Simulation summary

With r2SCAN, for one domain at 0 K, we obtain for NaSbF6 (sodium hexafluoroantimonate) in #149 a magnitude of d_33 along [001] of 0.0 pC/N. Calculations on KGeI3 (potassium germanium iodide) in #9 with r2SCAN+rVV10, for one domain at 0 K yield a magnitude of d_33 along [001] of 34.6 pC/N. With r2SCAN, for one domain at 0 K, we obtain for NaMgF3 (sodium magnesium fluoride) in #161 a magnitude of d_33 along [001] of 16.1 pC/N. Calculations on Ba2H2ICl in P4mm with r2SCAN+rVV10, for one domain at 0 K yield a magnitude of d_33 along [001] of 20.0 pC/N. With r2SCAN, for one domain at 0 K, we obtain for beta-lithium phosphate in #31 a magnitude of d_33 along [001] of 6.1 pC/N. Calculations on Na4Al3Si3O12I in #218 with r2SCAN, for one domain at 0 K yield a magnitude of d_33 along [001] of 0.0 pC/N. With r2SCAN, for one domain at 0 K, we obtain for CsNbMoO6 in Ima2 a magnitude of d_33 along [001] of 26.3 pC/N. With r2SCAN, for one domain at 0 K, we obtain for Na2Sr2Ti4VSi2O16(PO4) in #7 a magnitude of d_33 along [001] of 1.2 pC/N. Calculations on LiYRuH6 in #216 with r2SCAN, for one domain at 0 K yield a magnitude of d_33 along [001] of 0.0 pC/N. With r2SCAN+rVV10, for one domain at 0 K, we obtain for Ba4OI6 in #186 a magnitude of d_33 along [001] of 7.0 pC/N. With r2SCAN+rVV10, for one domain at 0 K, we obtain for K2BaBr4 in #122 a magnitude of d_33 along [001] of 0.0 pC/N. With r2SCAN, for one domain at 0 K, we obtain for SrAlSiH in P3m1 a magnitude of d_33 along [001] of 8.9 pC/N. Calculations on Ba3WO5Cl2 in Imm2 with r2SCAN, for one domain at 0 K yield a magnitude of d_33 along [001] of 38.2 pC/N. Calculations on Na2MgGeS4 in #7 with r2SCAN+rVV10, for one domain at 0 K yield a magnitude of d_33 along [001] of 34.8 pC/N. With r2SCAN, for one domain at 0 K, we obtain for CaBiO2Br in #107 a magnitude of d_33 along [001] of 10.5 pC/N. With r2SCAN, for one domain at 0 K, we obtain for NaMgCoH6 in F-43m a magnitude of d_33 along [001] of 0.0 pC/N. Calculations on Li2HgOF2 in #36 with r2SCAN, for one domain at 0 K yield a magnitude of d_33 along [001] of 1.0 pC/N. Calculations on TiSnO4 in #13 with a symmetry test for piezoelectricity yield a magnitude of d_33 along [001] of 0.0 pC/N, a maximum electromechanical coupling coefficient k_t² of 0.0 %, a highest longitudinal piezoelectric charge constant of 0.0 pC/N, a maximum longitudinal piezoelectric stress coefficient of 0.00 C/m², a highest e31,f of a substrate-clamped film of 0.00 C/m² and a g_33,max of 0 mV m/N. Calculations on LiInI4 (lithium tetraiodoindate) in #82 with LDA, for one domain at 0 K yield a magnitude of d_33 along [001] of 0.0 pC/N. Calculations on K5Ti3O6F5 in P21 with r2SCAN+rVV10, for one domain at 0 K yield a magnitude of d_33 along [001] of 0.0 pC/N. Calculations on CaGeP2S6 in Pc with r2SCAN+rVV10, for one domain at 0 K yield a magnitude of d_33 along [001] of 4.8 pC/N. With a symmetry test for piezoelectricity, we obtain for ZrSnF6 in #148 a magnitude of d_33 along [001] of 0.0 pC/N, a maximum electromechanical coupling coefficient k_t² of 0.0 %, a highest longitudinal piezoelectric charge constant of 0.0 pC/N, a maximum longitudinal piezoelectric stress coefficient of 0.00 C/m², a highest e31,f of a substrate-clamped film of 0.00 C/m² and a g_33,max of 0 mV m/N. With r2SCAN, for one domain at 0 K, we obtain for LiDyTi2O6 in Pmc21 a magnitude of d_33 along [001] of 18.3 pC/N. With r2SCAN, for one domain at 0 K, we obtain for Rb3NbO4 in #31 a magnitude of d_33 along [001] of 45.0 pC/N. With r2SCAN+rVV10, for one domain at 0 K, we obtain for BaHSeI in #186 a magnitude of d_33 along [001] of 6.4 pC/N. With r2SCAN+rVV10, for one domain at 0 K, we obtain for Li2AgBiBr6 in #5 a magnitude of d_33 along [001] of 0.0 pC/N. With r2SCAN, for one domain at 0 K, we obtain for Li2CaSnS4 in #121 a magnitude of d_33 along [001] of 0.0 pC/N. With r2SCAN, for one domain at 0 K, we obtain for K6CdTe4 in #186 a magnitude of d_33 along [001] of 39.5 pC/N. With a symmetry test for piezoelectricity, we obtain for NaInS2 in #166 a magnitude of d_33 along [001] of 0.0 pC/N, a maximum electromechanical coupling coefficient k_t² of 0.0 %, a highest longitudinal piezoelectric charge constant of 0.0 pC/N, a maximum longitudinal piezoelectric stress coefficient of 0.00 C/m², a highest e31,f of a substrate-clamped film of 0.00 C/m² and a g_33,max of 0 mV m/N. Calculations on BaCaOsH6 in #216 with r2SCAN, for one domain at 0 K yield a magnitude of d_33 along [001] of 0.0 pC/N. With a symmetry test for piezoelectricity, we obtain for Mg2NF in Pmma a magnitude of d_33 along [001] of 0.0 pC/N, a highest electromechanical coupling k² of a plate in the thickness-longitudinal mode of 0.0 %, a highest longitudinal piezoelectric charge constant of 0.0 pC/N, a maximum longitudinal piezoelectric modulus e_max of 0.00 C/m², a max. g_33 over all orientations of 0 mV m/N and a piezoelectric d coefficient for hydrostatic loading of 0.0 pC/N. With r2SCAN, for one domain at 0 K, we obtain for Ba3Ga2Ge4O14 in P321 a magnitude of d_33 along [001] of 0.0 pC/N.